compound  space group  functional  ρ_calc [g cm⁻³]  decomposition energy ΔE_d (compound minus competing phases) [meV/atom]  cohesive energy E_c [eV/atom]  electronic density of states at the Fermi level N(E_F) [per eV per atom]
GeTa2Te6  R-3m  r2SCAN+rVV10  7.85  110  4.20  0.30